beta-gallium sesquioxide (C2/m, no. 12), Ca–Al defect pair (CaGa–AlGa), charge +1, spin 1, on the Ga site with 6 O at a mean 2.00 Å and the Ga site with 6 O at a mean 2.00 Å, about C1 symmetry, nucleus: Ga with 4 O at 1.80 to 1.92 Å, 3.86 Å from the atom with the most spin by PBEsol on HSE06 geometries (remark: the isotropic part lacks core polarization) → isotropic hf interaction constant a of ⁶⁹Ga -28.3 MHz, dipolar hyperfine coupling T(⁶⁹Ga) (A∥ = A_iso + 2T) 0.82 MHz
wurtzite gallium mononitride (P6₃mc, no. 186), B–As defect pair (BGa–AsN), charge +1, spin 1/2, about Cs symmetry, nucleus: Ga with 4 N at 1.93 to 2.01 Å, 4.77 Å from the atom with the most spin, mean of 2 alike by HSE06 (remark: the isotropic part lacks core polarization) → isotropic hf interaction constant a of ⁶⁹Ga 12.0 MHz, dipolar hyperfine coupling T(⁶⁹Ga) (A∥ = A_iso + 2T) 7.25 MHz